Calculated properties

Mg2Ru2O7 (Fd-3m) was studied in r2SCAN, where its mean density of states in a window of roughly ±0.4 eV centred on EF equals 0.643 states/eV per atom.

MoSrO3 (Imma) (-0.8% biaxial strain in the (001) plane) was studied in LDA, where its mean density of states in a window of roughly ±0.4 eV centred on EF equals 0.375 states/eV per atom.

TaGe (Cmmm) was studied in MS2, where its mean density of states in a window of roughly ±0.4 eV centred on EF equals 0.805 states/eV per atom.

CrMo2HfN4 (P-6m2) (P-6m2 order with 14% unlike pairs) was studied in MGGAC, where its mean density of states in a window of roughly ±0.4 eV centred on EF equals 0.329 states/eV per atom, its spin polarization near EF equals 4.16 % and its largest on-site spin moment equals 2.637 μB.

Sn5Se6 (R-3m) (-1% biaxial strain in the (0001) plane) was studied in r2SCAN+rVV10, where its mean density of states in a window of roughly ±0.4 eV centred on EF equals 0.404 states/eV per atom, its elastic strain energy equals 1.253 meV per atom and its average of the two in-plane principal stresses (tension taken as positive) equals -0.707 GPa.

Within PBEsol, Pt3Fe4Mn (Pm) (+1% biaxial strain in the (001) plane) is found to have a mean density of states in a window of roughly ±0.4 eV centred on EF of 0.993 states/eV per atom, a largest on-site spin moment of 2.885 μB, an elastic strain energy of 2.861 meV per atom and an average of the two in-plane principal stresses (tension taken as positive) of 3.516 GPa.

Within rMS-RPBEl, Al4In2N3As3 (P3m1) (+4.5% shear strain between [0001] and [1-100]) is found to have a mean density of states in a window of roughly ±0.4 eV centred on EF of 0.082 states/eV per atom.

Within r2SCAN, Nb10Mo (C2/m) is found to have a mean density of states in a window of roughly ±0.4 eV centred on EF of 1.256 states/eV per atom.

Zn11Ca2Ba (Immm) (+3.38% shear strain between [001] and [100]) was studied in HISS, where its mean density of states in a window of roughly ±0.4 eV centred on EF equals 0.272 states/eV per atom.

Sn3Np (Pm-3m) (+1.5% biaxial strain in the (001) plane) was studied in r2SCAN, where its mean density of states in a window of roughly ±0.4 eV centred on EF equals 0.794 states/eV per atom, its largest on-site spin moment equals 3.973 μB, its elastic strain energy equals 2.855 meV per atom and its average of the two in-plane principal stresses (tension taken as positive) equals 1.136 GPa. Measurements on unstrained Sn3Np (AuCu3 type, Pm-3m) find an ordered moment of 0.3 μB (for Np, Mössbauer resonance).

Sc2IrNi2Pt (C2/m) was studied in PBEsol, where its mean density of states in a window of roughly ±0.4 eV centred on EF equals 0.880 states/eV per atom.

LiNi2 (Pnma) (on the lattice of MgNi2) was studied in r2SCAN+rVV10, where its mean density of states in a window of roughly ±0.4 eV centred on EF equals 0.945 states/eV per atom, its spin polarization near EF equals -70.48 % and its largest on-site spin moment equals 0.654 μB.